Calculations on the reaction Ru(chd)(CO)3 → C9H7O3Ru* + H* (by C-H scission, on the surface's metal atoms; Ru(chd)(CO)3 = tricarbonyl(1,3-cyclohexadiene)ruthenium) at a full inhibitor layer of ethanol (bound by EtOH → C2H5O* + ½ H2; 6.7 per nm²) on bare TiN(100) (1.78 nm² cell, gas at 10 Pa) with transition-state theory on optB88-vdW//r²SCAN+rVV10 (remark: not checked against measurements; from a constrained structure, not a true saddle; its electronic state is in doubt; the final products' energy is unknown; with estimated vibrations) yield a log10(net TOF / s⁻¹) at 150 °C, without competing reactions of -37.8, a log10(net TOF / s⁻¹) at 250 °C, without competing reactions of -30.9 and a log10(net TOF / s⁻¹) at 350 °C, without competing reactions of -26.2.

Calculations on the reaction Ru(cymene)(chd) → C16H21Ru* + H* (by C-H scission; Ru(cymene)(chd) = (1,3-cyclohexadiene)(p-cymene)ruthenium) on clean molybdenum (110) surface (1.12 nm² cell, gas at 10 Pa) with transition-state theory on optB88-vdW//r²SCAN+rVV10 (remark: r2SCAN+rVV10 missed its lab check on sticking probabilities; assumes that the H is carried off; crowded by its periodic images; the adsorbed molecule has a nearly broken bond) yield a log10(net TOF / s⁻¹) at 150 °C, without competing reactions of -7.9, a log10(net TOF / s⁻¹) at 250 °C, without competing reactions of -3.9, a log10(net TOF / s⁻¹) at 350 °C, without competing reactions of -1.3 and a log10(net TOF / s⁻¹) at 450 °C, without competing reactions of 0.7.

Calculations on the reaction MoCl5 → MoCl5* (between the inhibitors) at a full inhibitor layer of bis(dimethylamino)dimethylsilane (bound by SiMe2(NMe2)2 + H* → SiC4H12N* + C2H7N; 1.8 per nm²) on non-crystalline Al₂O₃ with 7.2 surface OH groups per square nanometer (1.11 nm² cell, gas at 10 Pa) with transition-state theory on HSE06-D3(BJ)//r²SCAN+rVV10 (remark: not checked against measurements; from a constrained structure, not a true saddle; its electronic state is in doubt; one patch of a glass that a learned potential made; the product can fall back, so it assumes a further step that takes 1 s; the slab has a lower form; the top may be a constrained point on the way into the layer; with estimated vibrations) yield a log10(net TOF / s⁻¹) at 400 °C, without competing reactions of 1.4 and a log10(net TOF / s⁻¹) at 550 °C, without competing reactions of -1.4.

With transition-state theory on HSE06-D3(BJ)//r²SCAN+rVV10, we obtain for the reaction O-H* + Ir(MeCp)(chd) → O-Ir(chd)* + MeCpH (Ir(MeCp)(chd) = (1,3-cyclohexadiene)(methylcyclopentadienyl)iridium) at a full inhibitor layer of (dimethylamino)trimethylsilane (bound by SiMe3(NMe2) + H* → SiC3H9* + C2H7N; 2.8 per nm²), less one molecule per cell, on non-crystalline SiO₂ with 4.1 surface OH groups per square nanometer (1.45 nm² cell, gas at 10 Pa) (remark: not checked against measurements; one patch of a glass that a learned potential made; the slab has a lower form; with estimated vibrations) a log10(net TOF / s⁻¹) at 150 °C, without competing reactions of -17.5, a log10(net TOF / s⁻¹) at 250 °C, without competing reactions of -14.3 and a log10(net TOF / s⁻¹) at 350 °C, without competing reactions of -12.2.

With transition-state theory on HSE06-D3(BJ)//r²SCAN+rVV10, we obtain for the reaction O-H* + Ru(PhEt)(Et-chd) → O-Ru(Et-chd)(PhEt·H)* (Ru(PhEt)(Et-chd) = (1-ethyl-1,4-cyclohexadiene)(ethylbenzene)ruthenium) on non-crystalline Ta₂O₅ with 4.7 surface OH groups per square nanometer (1.27 nm² cell, gas at 10 Pa) (remark: r2SCAN+rVV10 missed its lab check on sticking probabilities; a lower path may exist; one patch of a glass that a learned potential made; the path runs on past a lower product; the product can fall back, so it assumes a further step that takes 1 s; the slab has a lower form; with estimated vibrations) a log10(net TOF / s⁻¹) at 150 °C, without competing reactions of -10.4, a log10(net TOF / s⁻¹) at 250 °C, without competing reactions of -8.8, a log10(net TOF / s⁻¹) at 350 °C, without competing reactions of -9.4 and a log10(net TOF / s⁻¹) at 450 °C, without competing reactions of -10.3.

With transition-state theory on rev-vdW-DF2//r²SCAN+rVV10, we obtain for the reaction Ru(tmm)(CO)3 → Ru(tmm)(CO)2* + CO (Ru(tmm)(CO)3 = tricarbonyl(trimethylenemethane)ruthenium) on HfO₂(1̄11) (monoclinic, hydroxylated, terminal OH 2.3/nm², bridging OH 2.3/nm²) (1.31 nm² cell, gas at 10 Pa) (remark: this method missed its lab check on sticking probabilities) a log10(net TOF / s⁻¹) at 150 °C, without competing reactions of -11.2, a log10(net TOF / s⁻¹) at 250 °C, without competing reactions of -9.3, a log10(net TOF / s⁻¹) at 350 °C, without competing reactions of -7.9 and a log10(net TOF / s⁻¹) at 450 °C, without competing reactions of -6.9.

With transition-state theory on ωB97M-V//r²SCAN+rVV10, we obtain for the reaction N-H* + Ru(EtCp)2 → N-Ru(EtCp)* + EtCpH (Ru(EtCp)2 = bis(ethylcyclopentadienyl)ruthenium) at a full inhibitor layer of (3-aminopropyl)triethoxysilane (bound by APTES → SiC9H22NO3* + H*; 1.7 per nm²) on amorphous Si₃N₄ with 4.3×10¹⁴ cm⁻² NH₂ and 4.3×10¹⁴ cm⁻² NH (1.16 nm² cell, gas at 10 Pa) (remark: not checked against measurements; an unconfirmed saddle; its edge-sharing tetrahedra may be unusually reactive; one patch of a glass that a learned potential made; the reference layer relaxed to a lower form; the separated products may be too high; the slab has a lower form; with estimated vibrations) a log10(net TOF / s⁻¹) at 150 °C, without competing reactions of -28.0, a log10(net TOF / s⁻¹) at 250 °C, without competing reactions of -23.0 and a log10(net TOF / s⁻¹) at 350 °C, without competing reactions of -19.5.

With transition-state theory on optB88-vdW//r²SCAN+rVV10, we obtain for the reaction [C8H17S]* + HfCp(NMe2)3 → NMe2* + [C8H17S]Hf(C5H5)(NMe2)2 (HfCp(NMe2)3 = (cyclopentadienyl)tris(dimethylamido)hafnium) at a full inhibitor layer of 1-octanethiol (bound by OctSH → C8H17S* + ½ H2; 6.1 per nm²) on clean tungsten (110) surface (1.48 nm² cell, gas at 10 Pa) (remark: not checked against measurements; an inhibitor lifts off the surface, over an unknown barrier; from a constrained structure, not a true saddle; the final products' energy is unknown; with estimated vibrations) a log10(net TOF / s⁻¹) at 150 °C, without competing reactions of -128.5, a log10(net TOF / s⁻¹) at 250 °C, without competing reactions of -105.3 and a log10(net TOF / s⁻¹) at 350 °C, without competing reactions of -89.5.

With transition-state theory on rev-vdW-DF2//r²SCAN+rVV10, we obtain for the reaction 2 PC8H18O3* → PC8H18O2* + PC8H17O3* + HO* at a full inhibitor layer of octylphosphonic acid (bound by OctPO3H2 → PC8H18O3* + ½ H2; 5.4 per nm²) on clean copper (111) surface (1.48 nm² cell) (remark: r2SCAN+rVV10 missed its lab check on layers' densities and losses; a lower path may exist; faster ways of decomposing weren't searched; other bonds change too; the product can fall back, so it assumes a further step that takes 1 s; the products may lie far above their lowest places; with estimated vibrations) a log10(net TOF / s⁻¹) at 150 °C, without competing reactions of -25.1, a log10(net TOF / s⁻¹) at 250 °C, without competing reactions of -20.3, a log10(net TOF / s⁻¹) at 350 °C, without competing reactions of -17.0 and a log10(net TOF / s⁻¹) at 450 °C, without competing reactions of -14.7.

Calculations on the reaction Si-H* + HfCp(NMe2)3 → Si-Hf(C5H5)(NMe2)2* + HNMe2 (HfCp(NMe2)3 = (cyclopentadienyl)tris(dimethylamido)hafnium) on (110) face of silicon in which every outermost atom carries one hydrogen atom (1.25 nm² cell, gas at 10 Pa) with transition-state theory on rev-vdW-DF2//r²SCAN+rVV10 (remark: this method missed its lab check on sticking probabilities; a higher saddle may lie on the way) yield a log10(net TOF / s⁻¹) at 150 °C, without competing reactions of -4.4, a log10(net TOF / s⁻¹) at 250 °C, without competing reactions of -4.1, a log10(net TOF / s⁻¹) at 350 °C, without competing reactions of -3.9 and a log10(net TOF / s⁻¹) at 450 °C, without competing reactions of -3.7.

With transition-state theory on optB88-vdW//r²SCAN+rVV10, we obtain for the reaction Ru(tmm)(CO)3 → RuC7H6O3* (in which the surface's O-H bond parts; Ru(tmm)(CO)3 = tricarbonyl(trimethylenemethane)ruthenium) at a full inhibitor layer of aniline (bound by aniline + OH* → C6H6N* + H2O; 3.3 per nm²) on hydroxylated hexagonal La2O3(0001), with 10.0 OH per nm² (1.20 nm² cell, gas at 10 Pa) (remark: not checked against measurements; includes a rearrangement of the surface; other bonds change too; the inhibitors move aside, over an unknown barrier; the slab has a lower form; the surface has many forms, and lower ones may exist; with estimated vibrations) a log10(net TOF / s⁻¹) at 150 °C, without competing reactions of -13.3, a log10(net TOF / s⁻¹) at 250 °C, without competing reactions of -11.0 and a log10(net TOF / s⁻¹) at 350 °C, without competing reactions of -10.2.

With transition-state theory on r²SCAN+rVV10, we obtain for the reaction C5H13O3Si* + H* → C5H14O3Si at a full inhibitor layer of trimethoxy(propyl)silane (bound by Si(nPr)(OMe)3 + H* → SiC5H13O2* + CH4O; 2.0 per nm²) on W native oxide, modeled as a-WO₃ with 4.1 OH/nm² (1.46 nm² cell) (remark: this method missed its lab check on layers' densities and losses; one patch of a glass that a learned potential made; other bonds change too; the reference surface relaxed to a lower form) a log10(net TOF / s⁻¹) at 150 °C, without competing reactions of -9.8, a log10(net TOF / s⁻¹) at 250 °C, without competing reactions of -5.5, a log10(net TOF / s⁻¹) at 350 °C, without competing reactions of -2.6 and a log10(net TOF / s⁻¹) at 450 °C, without competing reactions of -0.4.

Calculations on the reaction Ru(EtCp)2 → C14H17Ru* + H* (by C-H scission; Ru(EtCp)2 = bis(ethylcyclopentadienyl)ruthenium) on bare Ir(111) (1.02 nm² cell, gas at 10 Pa) with transition-state theory on rev-vdW-DF2//r²SCAN+rVV10 (remark: this method missed its lab check on sticking probabilities; a higher saddle may lie on the way; assumes that the H is carried off; crowded by its periodic images; the adsorbed molecule has a nearly broken bond; with estimated vibrations) yield a log10(net TOF / s⁻¹) at 150 °C, without competing reactions of 3.7, a log10(net TOF / s⁻¹) at 250 °C, without competing reactions of 4.1, a log10(net TOF / s⁻¹) at 350 °C, without competing reactions of 4.1 and a log10(net TOF / s⁻¹) at 450 °C, without competing reactions of 4.1.

With transition-state theory on r²SCAN+rVV10, we obtain for the reaction [C4H9S]* + Ru(acac)3 → acac* + [C4H9S]Ru(acac)2 (Ru(acac)3 = tris(acetylacetonato)ruthenium) at a full inhibitor layer of butanethiol (bound by BuSH → C4H9S* + ½ H2; 5.7 per nm²) on clean ruthenium (0001) surface (1.57 nm² cell, gas at 10 Pa) (remark: not checked against measurements; a surface atom is drawn up, over an unknown barrier; an inhibitor lifts off the surface, over an unknown barrier; from a constrained structure, not a true saddle; includes a rearrangement of the surface; its electronic state is in doubt; the final products' energy is unknown; the top may be a constrained point on the way into the layer; with estimated vibrations) a log10(net TOF / s⁻¹) at 150 °C, without competing reactions of -86.4, a log10(net TOF / s⁻¹) at 250 °C, without competing reactions of -71.3 and a log10(net TOF / s⁻¹) at 350 °C, without competing reactions of -61.0.

With transition-state theory on optB88-vdW//r²SCAN+rVV10, we obtain for the reaction MoCl5 → MoCl4* + Cl* at a full inhibitor layer of pyridine (bound by pyridine → C5H4N* + ½ H2; 5.2 per nm²) on pristine cubic TaN(100), distorted (1.54 nm² cell, gas at 10 Pa) (remark: not checked against measurements; a product has no bond to the surface, and might desorb; each molecule is taken to wait as the bound ion; from a constrained structure, not a true saddle; its electronic state is in doubt; the adsorbed precursor is ionized, so this holds only at about one per cell; the ideal slab's distortion is peculiar to this cell; the product can fall back, so it assumes a further step that takes 1 s; the reference layer relaxed to a lower form; with estimated vibrations) a log10(net TOF / s⁻¹) at 250 °C, without competing reactions of -13.3, a log10(net TOF / s⁻¹) at 400 °C, without competing reactions of -11.0 and a log10(net TOF / s⁻¹) at 550 °C, without competing reactions of -9.6.

With transition-state theory on rev-vdW-DF2//r²SCAN+rVV10, we obtain for the reaction Ru(tmm)(CO)3 → Ru(tmm)(CO)2* + CO (Ru(tmm)(CO)3 = tricarbonyl(trimethylenemethane)ruthenium) at a full inhibitor layer of butylphosphonic acid (bound by BuPO3H2 + OH* → PC4H10O3* + H2O; 3.4 per nm²), less one molecule per cell, on a-MoO₃ surface (4.1 OH nm⁻²) representing the native oxide of molybdenum (1.46 nm² cell, gas at 10 Pa) (remark: not checked against measurements; a structure isn't fully relaxed; from a constrained structure, not a true saddle; one patch of a glass that a learned potential made; the reference layer relaxed to a lower form; with estimated vibrations) a log10(net TOF / s⁻¹) at 150 °C, without competing reactions of -22.4, a log10(net TOF / s⁻¹) at 250 °C, without competing reactions of -18.0 and a log10(net TOF / s⁻¹) at 350 °C, without competing reactions of -15.1.